{"compound": "I-42d ZnSiAs2(100) covered by I-42d MgGeP2(100), lattice match 3", "method": "r2SCAN+rVV10 with dielectric-dependent hybrid r2SCAN band edges", "remark": "not checked against measurements", "barrier height for holes going from MgGeP2 to ZnSiAs2 [eV]": -0.73, "barrier height for electrons going from ZnSiAs2 to MgGeP2 [eV]": -0.24}
{"compound": "F-43m BeTe(110) on I-42d ZnGeAs2(110)", "method": "r2SCAN+rVV10 with dielectric-dependent hybrid r2SCAN band edges", "remark": "not checked against measurements", "barrier height for holes going from BeTe to ZnGeAs2 [eV]": -0.50, "barrier height for electrons going from ZnGeAs2 to BeTe [eV]": 1.25}
{"compound": "Cmc21 Cs2Se3(110) on I-42d CaGeN2(100)", "method": "r2SCAN+rVV10 with HSE06 band edges", "barrier height for holes going from Cs2Se3 to CaGeN2 [eV]": 0.19, "barrier height for electrons going from CaGeN2 to Cs2Se3 [eV]": -2.18}
{"compound": "Imma Zn2SnO4(001) [spinel (100)] covered by Pbam Ca2SnO4(010)", "method": "r2SCAN+rVV10 with HSE06 band edges", "barrier height for holes going from Ca2SnO4 to Zn2SnO4 [eV]": -1.26, "barrier height for electrons going from Zn2SnO4 to Ca2SnO4 [eV]": 0.40}